Computed values

GaMg$_2$Li [Fm$\bar{3}$m, #225], neutral interstitial nitrogen atom ($\mathrm{N_{i}}$), periodic cell with 32 atoms
functional: PBE
D(E) averaged from about 0.4 eV below to about 0.4 eV above E$_F$: 0.208 states/eV per atom

Nb2MoN3 [P-6m2], S substituting for N (next to 3 Mo and 3 Nb), 1 in 12
functional: PBE
remark: doubtful: it includes the strain energy of another functional's geometry
substitution energy: 2.12 eV

WNbGeSi$_3$ [Amm2, #38], neutral germanium-on-tungsten antisite (GeW), pure-element reservoirs, 36-atom supercell
functional: PET-OMAD-S (machine-learned potential)
E$_{form}$: 3.46 eV

t-zirconia, (1 0 0) face, thickness t = 5.4 Å
functional: LAK
electron affinity χ: 1.98 eV
experimental value: ZrO2 (phase not stated): electron affinity 2.5 eV

Sn$_3$HfS$_8$ [P$\bar{3}$m1, #164], 2D form, 3-layer-thick film
functional: HSE06@PBE
ionization potential: 7.29 eV

SnGe$_4$STe$_4$ [Cm, #8], bromine dopant on a tellurium site (BrTe) (site 4 of 4), 1 of 12 replaced
functional: rVV10
length of lattice vector a: 7.380 Å
lattice parameter b: 4.236 Å
length of lattice vector c: 18.38 Å
average distance from the dopant site to its 3 nearest neighbors: 3.037 Å
volumetric strain based on volume per atom: -0.963 %

PaYO$_4$ [I4$_1$/amd, #141]
functional: HSEsol
calculated largest gap near E$_F$: 4.672 eV
calculated E$_{gap}$ (HOMO-LUMO): 4.672 eV

yttrium tantalate [I$\bar{4}$m2, #119], neutral missing oxygen atom (VO) (next to 1 Ta and 2 Y), periodic cell with 30 atoms
functional: PBEsol
remark: doubtful
total spin moment per cell: 0.221 Bohr magnetons
maximum local spin moment: 0.033 Bohr magnetons

Si$_3$C$_2$Ge [P2$_1$, #4], phosphorus dopant on a carbon site (PC) (site 1 of 2), 1 of 8 replaced
functional: PBEsol
length of lattice vector a: 4.809 Å
lattice parameter b: 4.807 Å
length of lattice vector c: 7.569 Å
average distance from the dopant site to its 4 nearest neighbors: 2.238 Å
volumetric strain based on volume per atom: 4.588 %

Sc2InN3 [P-3m1]
functional: HSEsol
calculated bandgap: 2.07 eV

Li2FeCoP2 [P-4m2], Ni substituting for Li, 1 in 8
functional: LDA
remark: doubtful: it includes the strain energy of another functional's geometry
substitution energy: 0.80 eV

Pb$_6$SSe$_2$Te$_3$ [C2/m, #12]
functional: PET-OMat-S (machine-learned potential)
remark: without LO-TO splitting
top zone-centre optical mode: 140 cm^-1

SnTiSr$_2$O$_6$ [I4/m, #87]
functional: SevenNet-0+D3(BJ) (machine-learned potential)
cell volume per atom: 12.7 Å^3/atom

HgZnSSe [P3m1, #156]
functional: PBE+D3(BJ)
cell volume per atom: 24.9 Å^3/atom

antifluorite potassium sulfide, (1 1 1) face, thickness t = 8.5 Å
functional: r²SCAN
electron affinity χ: 0.81 eV

GaAuO$_3$ [Cc, #9], (0 1 0) face, thickness t = 18.8 Å
functional: PBEsol
γ$_{surf}$: 0.65 J m⁻²

Al$_2$Ga$_4$P$_3$SbAs$_2$ [Cm, #8]
functional: LDA
reciprocal of the direction-averaged inverse hole effective mass: 0.192 m0
mixing enthalpy with respect to Cm Ga$_4$Al$_2$P$_3$As$_3$ and Cm Ga$_4$Al$_2$P$_3$Sb$_3$: 1.482 meV per atom

ReWMoS$_5$Se, 2D form
functional: PBEsol
mean nearest-neighbour (NN) spacing: 2.397 Å
geometric thickness (center to center of the outermost atoms): 3.342 Å
length of lattice vector a: 3.148 Å
lattice parameter b: 16.30 Å
mean nearest-neighbour (NN) distance of molybdenum for a coordination number of 6: 2.395 Å
mean nearest-neighbour (NN) distance of tungsten for a coordination number of 6: 2.421 Å

Nb$_2$HfCN$_2$ [Imm2, #44], (0 1 0) face, thickness t = 4.4 Å
functional: PBEsol
γ$_{surf}$: 1.77 J m⁻²

MoWS$_3$Se [P3m1, #156], rhenium dopant on a molybdenum site (ReMo), 1 of 4 replaced
functional: MS2
remark: doubtful: it includes the strain energy of another functional's geometry
substitution energy: 1.99 eV

Ge$_2$Sc$_2$Te$_5$ [P$\bar{3}$m1, #164], tin dopant on a scandium site (SnSc), 1 of 8 replaced
functional: PET-MAD-S 1.6 (machine-learned potential)
remark: doubtful: it includes the strain energy of another functional's geometry
substitution energy: 2.78 eV

MoTiN$_2$ [P$\bar{3}$m1, #164], (10$\bar{1}$0) face, thickness t = 7.4 Å
functional: PBEsol
γ$_{surf}$: 2.31 J m⁻²

cesium strontium chloride [Cmcm, #63]
functional: LDA (VWN)
calculated bandgap: 4.81 eV

InGa3O6 [R3]
functional: LDA
cell volume per atom: 10.1 Å^3/atom

IrLaP [I4$_1$md, #109], (1 1 0) face, thickness t = 7.3 Å
functional: optB88-vdW
D(E) averaged from about 0.2 eV below to about 0.2 eV above E$_F$: 0.500 states/eV per atom

potassium [Im$\bar{3}$m, #229], (1 1 0) face, thickness t = 3.7 Å
functional: r²SCAN
remark: doubtful: it includes the strain energy of another functional's geometry
γ$_{surf}$: 0.12 J m⁻²
experimental value: K (bcc, Im-3m): mean surface energy 0.149 J/m²

Zr2VN3 [P-3m1], (10-10) surface, 10.9 Å film
functional: PBEsol
remark: doubtful
γ$_{surf}$: 2.48 J m⁻²

Co$_2$NiSiGe [P$\bar{6}$m2, #187], copper dopant on a nickel site (CuNi), ε$_{biaxial}$ = +1.5%, strain plane (0001) in the ordered-cell basis, doping level 1/6
functional: PBE
substitution energy: 0.84 eV

arsenic telluride [C2/m, #12], 2D form, 1L
functional: PBE+D3
calculated bandgap: 0.65 eV
experimental value: bulk As2Te3 (monoclinic, C2/m): band gap 1.0 eV (0 K)

NiPdGeSi [P2$_1$/m, #11], (0 0 1) face, thickness t = 6.0 Å
functional: LDA
D(E) averaged from about 0.2 eV below to about 0.2 eV above E$_F$: 0.530 states/eV per atom

cuprite cuprous oxide, (1 1 1) face, thickness t = 9.8 Å
functional: r²SCAN
electron affinity χ: 4.12 eV
experimental value: Cu2O (Pn-3m): electron affinity 3.1 eV (approximate value)

B1 scandium nitride
functional: LDA
remark: doubtful: it includes the strain energy of another functional's geometry
formation energy from the elements: -2.39 eV/atom
experimental value: formation enthalpy -75 kcal/mol (298 K)